Simulation summary

PET-MAD-S 1.6 (machine-learned potential) gives Sb2PAs (space group R3m) a formation energy per atom of 0.27 eV atom⁻¹.
DFT-LDA predicts that Sn2Ag3Cu3 (space group R3m) has a formation energy per atom of 0.12 eV atom⁻¹.
LAK predicts that NiPd2HfSi4 (space group Pm) (remark: doubtful: it includes the strain energy of another functional's geometry) has a formation energy per atom of -0.21 eV atom⁻¹.
r2SCAN meta-GGA gives GeSi5C5Sn (space group P3m1) (remark: doubtful: it includes the strain energy of another functional's geometry) a formation energy per atom of 0.18 eV atom⁻¹.
DFT (PBEsol) predicts that BiKO2 (space group R-3m) has a formation energy per atom of -1.33 eV atom⁻¹.
AM05 predicts that ordered AlP0.25As0.75 (space group R3m) has a formation energy per atom of -0.42 eV atom⁻¹.
SCAN gives In3PAs2 (space group I-4m2) (remark: doubtful: it includes the strain energy of another functional's geometry) a formation energy per atom of -0.32 eV atom⁻¹.
PET-MAD-S 1.6 (machine-learned potential) predicts that SnCdTl2Te4 (space group I-42m) has a formation energy per atom of -0.42 eV atom⁻¹.